r2SCAN gives the point defect V_{Cr} (q = 0) in CrRh2Sn (I4/mmm) (32-atom cell, from the pure elements) a defect formation energy of 1.41 eV. AM05 predicts that a neutral Mg-on-Al antisite in MgGa2Al2 (I4/mmm) (45-atom cell, from the pure elements) (remark: doubtful: it includes the strain energy of another functional's geometry) has a defect formation energy of -0.13 eV. PBEsol predicts that the point defect Mg_{Ir} (q = 0) in Mg3La3Ir2Au (P31m) (27-atom cell, from the pure elements) has a defect formation energy of 1.87 eV. OFR2 predicts that a neutral Al-on-Cu antisite (next to 4 Al, 6 Cu and 2 Ni) in NiCu5Al2 (P4/mmm) (32-atom cell, from the pure elements) (remark: doubtful: it includes the strain energy of another functional's geometry) has a defect formation energy of -0.52 eV. MACE-MPA-0 (machine-learned potential) gives the point defect Zn_{Sb} (q = 0) in SrZnSbF (P4/nmm) (32-atom cell, from the pure elements) a defect formation energy of 1.24 eV. LDA predicts that the point defect V_{Ta} (q = 0) in LiTaIrAl (F-43m) (32-atom cell, from the pure elements) (remark: doubtful: it includes the strain energy of another functional's geometry) has a defect formation energy of 3.00 eV. HSE06 gives the point defect Na_{Sn} (q = 0) in Na2CdSnO4 (P2/m) (32-atom cell, from the pure elements) (remark: doubtful: it includes the strain energy of another functional's geometry) a defect formation energy of 6.63 eV. r2SCAN+rVV10 gives the point defect Nb_{Ru} (q = 0) (site 1 of 3) in Nb2Ru3Ni3Al4 (P1) (36-atom cell, from the pure elements) a defect formation energy of 1.15 eV. r2SCAN gives the point defect Na_{At} (q = 0) in Cs2NaLuAt6 (Fm-3m) (30-atom cell, from the pure elements) a defect formation energy of 3.87 eV. BLYP gives the point defect V_{Ta} (q = 0) (next to 12 Cr, 3 Ga and 1 Ta) in Ta3Cr8Ga (P3m1) (36-atom cell, from the pure elements) (remark: doubtful: it includes the strain energy of another functional's geometry) a defect formation energy of 3.63 eV. HSE06+D3(BJ) predicts that a neutral S vacancy (site 1 of 5) in Hf4S5Te3 (Pm) (24-atom cell, from the pure elements) (remark: doubtful: it includes the strain energy of another functional's geometry) has a defect formation energy of 4.92 eV. HSE06+D3(BJ) predicts that the point defect Ta_{Zr} (q = 0) in Hf2Zr2TaSe10 (P-3m1) (45-atom cell, from the pure elements) (remark: doubtful: it includes the strain energy of another functional's geometry) has a defect formation energy of 2.44 eV. r2SCAN+D4 gives the point defect Sb_{Al} (q = 0) in Ga3AlP3Sb (Amm2) (32-atom cell, from the pure elements) a defect formation energy of 3.20 eV. SCAN+rVV10 predicts that a neutral Pd-on-Te antisite (site 3 of 3) in PdTa2Te6 (C2/m) (27-atom cell, from the pure elements) (remark: doubtful: it includes the strain energy of another functional's geometry) has a defect formation energy of 1.12 eV. rVV10 gives the point defect V_{Zr} (q = 0) (next to 4 S and 2 Se) in Hf2Zr2S3Se5 (P1) (24-atom cell, from the pure elements) (remark: doubtful: the cell, or its vacuum, may be too small for this result) a defect formation energy of 6.58 eV. PBEsol gives the point defect V_{B} (q = 0) (site 3 of 5) in AlB5P4As2 (P3m1) (36-atom cell, from the pure elements) a defect formation energy of 2.98 eV.